Simulation summary

| compound | space group | case | functional | defect formation energy [eV] |
|---|---|---|---|---|
| Al<sub>2</sub>AsSb | Pm | neutral Al vacancy (site 3 of 6), 24-atom simulation cell, with respect to the elemental phases | PET-OMAD-S (machine-learned potential) | 2.33 |